According to r²SCAN, BRh6V2 [Fm-3m] has a net magnetization of 0.00 Bohr magnetons per atom. According to r²SCAN, Ac2BiBr3O3 [C2/m] has a net magnetization of 0.00 Bohr magnetons per atom. At the GGA-PBE level, Be2H7O7P3 [C2] shows a net magnetization of 0.00 Bohr magnetons per atom. At the r²SCAN+rVV10 level, Tl4GeTe3 [Cc] shows a net magnetization of 0.00 Bohr magnetons per atom. At the r²SCAN level, CGe3Lu5 [P63/mcm] shows a net magnetization of 0.00 Bohr magnetons per atom. According to GGA-PBE, Hf2Ir2Sn [P-3m1] has a net magnetization of 0.00 Bohr magnetons per atom. According to r²SCAN+D4, HgI2 [C2/m] has a net magnetization of 0.00 Bohr magnetons per atom. At the HSE level, BaCdMgP2 [P3m1] shows a net magnetization of 0.00 Bohr magnetons per atom. At the r²SCAN+rVV10 level, O6SrV2 [Cmce] shows a net magnetization of 0.00 Bohr magnetons per atom. According to r²SCAN, B2C2Pu [P4/mbm] has a net magnetization of 0.00 Bohr magnetons per atom. At the r²SCAN level, AlNi6Ta [P4/mmm] shows a net magnetization of 0.00 Bohr magnetons per atom. According to r²SCAN, V2Os3Si [I4/mmm] has a net magnetization of 0.00 Bohr magnetons per atom.